{"formula": "Cd0.486Zn0.514Se", "sg": "F-43m, cubic", "case": "statistically disordered mixed crystal", "xc": "r2SCAN+rVV10", "mean nearest neighbour distances (Cd–Se) [Å]": 2.63, "mean nearest neighbour distances (Zn–Se) [Å]": 2.46}